r²SCAN run on orthorhombic Cu2GeTe3 (space group Imm2), +1% uniaxial strain along [001], other dimensions held finished: average nearest-neighbor distance = 2.575 Å, smallest first-neighbour distance of germanium = 2.621 Å, maximum distance from Ge to its first-shell neighbors = 2.721 Å
r2SCAN+rVV10 run on W2TaSe4Te2 (space group P3m1), on the lattice of W2VSe4Te2 finished: average nearest-neighbor distance = 2.622 Å, average Ta-site bond length (6 nearest neighbors) = 2.773 Å
r²SCAN run on monoclinic Ga2InNi6 (space group C2/m), on the lattice of Ni6Ga2Al finished: average nearest-neighbor distance = 2.402 Å, average In-site bond length (10 nearest neighbors) = 2.518 Å
r²SCAN run on triclinic ordered In0.5Ga0.5BAs2 (space group P1), on the lattice of InGaB2P4 finished: average nearest-neighbor distance = 2.144 Å
GGA-PBEsol run on tetragonal Co5Fe2Ni (space group I4/mmm), -3% uniaxial strain along [001], other dimensions held finished: average nearest-neighbor distance = 2.426 Å, smallest first-neighbour distance of iron = 2.426 Å, maximum distance from Fe to its first-shell neighbors = 2.464 Å
r2SCAN+D3(BJ) run on tetragonal ordered SnTaTe0.25Se0.75 (space group I4mm), +2% biaxial strain in the (001) plane, other dimensions held finished: average nearest-neighbor distance = 2.763 Å, smallest first-neighbour distance of tantalum = 2.664 Å, maximum distance from Ta to its first-shell neighbors = 3.270 Å
r²SCAN run on scotlandite (O3PbS), +3.6% shear strain between [010] and [100] finished: average nearest-neighbor distance = 1.740 Å, smallest first-neighbour distance of sulfur = 1.530 Å, maximum distance from S to its first-shell neighbors = 1.544 Å
r²SCAN run on Ta3NbO5 (space group Cm), on the lattice of Ta3NbN5 finished: average nearest-neighbor distance = 2.137 Å, average distance from the O site to its first coordination shell = 2.217 Å
r²SCAN run on orthorhombic GePdSiY (space group Cmcm), +1.5% biaxial strain in the (010) plane, other dimensions held finished: average nearest-neighbor distance = 2.634 Å, smallest first-neighbour distance of silicon = 2.428 Å, maximum distance from Si to its first-shell neighbors = 2.441 Å
r²SCAN run on tetragonal Co4P3Sr (space group P4/mmm), on the lattice of SrRh4P3 finished: average nearest-neighbor distance = 2.403 Å, average Co-site bond length (4 nearest neighbors) = 2.296 Å
GGA-PBEsol run on tetragonal Au9Hf2Mn (space group P4/mmm), on the lattice of Nb2MnAu9 finished: average nearest-neighbor distance = 2.863 Å, average Hf-site bond length (12 nearest neighbors) = 2.907 Å
r²SCAN run on MnPt6In (space group P4/mmm), +5.4% shear strain between [110] and [001] finished: average nearest-neighbor distance = 2.733 Å, smallest first-neighbour distance of platinum = 2.713 Å, maximum distance from Pt to its first-shell neighbors = 2.925 Å
GGA-PBEsol run on AgNCO (space group R3m), on the lattice of NaNCO finished: average nearest-neighbor distance = 1.484 Å, average Ag-site bond length (6 nearest neighbors) = 2.473 Å
HSE06 run on scheelite-type O4VY (space group I4_1/a), +2.4% biaxial strain in the (100) plane, other dimensions held finished: average nearest-neighbor distance = 1.830 Å, smallest first-neighbour distance of yttrium = 2.378 Å, maximum distance from Y to its first-shell neighbors = 2.461 Å
HSE06 run on Ga2S3 (space group I41md), +2% uniaxial strain along [001], other dimensions held finished: average nearest-neighbor distance = 2.252 Å, smallest first-neighbour distance of sulfur = 2.218 Å, maximum distance from S to its first-shell neighbors = 2.348 Å
r2SCAN+rVV10 run on trigonal ordered ZrS1.5Se0.25Te0.25 (space group P3m1), on the lattice of Pt4S6SeTe finished: average nearest-neighbor distance = 2.538 Å, average Zr-site bond length (6 nearest neighbors) = 2.559 Å